## Al0.3125Ga0.6875P/AlAs0.4375P0.5625 interface, strained to GaP (001)
HSE06 with spin–orbit coupling results
electron barrier from the first layer into the second: -0.390 eV
hole barrier from the first layer into the second: 0.045 eV
theoretical first layer's gap: 2.218 eV
theoretical second layer's gap: 1.872 eV